Calculated properties

Task: estimate the PBEsol on HSE06 geometries result for the H interstitial adjacent to the H interstitial (H_i–H_i) in o-HfO2 (space group Pca21) (charge +1, spin 1/2, about C1 symmetry, nucleus: Hf with 7 O at 2.03 to 2.27 Å, 4.65 Å from the atom with the most spin) (remark: hardly checked against measurements for such a metal; this charge is never the stable one; the electron may be partly the host's own; the orbital term is left out, and may be large; the isotropic part lacks core polarization).
Answer: ¹⁷⁷Hf isotropic hyperfine parameter a_iso 23.5 MHz and ¹⁷⁷Hf dipolar HFC A_dip (A∥ = A_iso + 2A_dip) 0.81 MHz